Simulation summary

With r²SCAN, we obtain for rhombohedral Ba$_{2}$LaAg$_{2}$ in R$\bar{3}$ a largest atomic moment of 0.08 μB, a magnetisation of 0.02 T and a size of the spin polarisation at Fermi level of 2 %. With r2SCAN+rVV10, we obtain for TiMn3RuP4 in Pnma a largest atomic moment of 3.43 μB, a magnetisation of 0.00 T, a size of the spin polarisation at Fermi level of 0.00 % and a lead of parallel spins over the best other order of -78.5 meV per magnetic atom.